Compound & Symmetry & Functional & Remark & Result \\
\hline
SrNi$_2$B$_2$N & No. 139 & r2SCAN & doubtful: two programs disagree under PBEsol & lattice parameter c 10.27 Å \\
ZnInGaS$_3$Te & No. 1 & r2SCAN & - & static dielectric constant κ 10 \\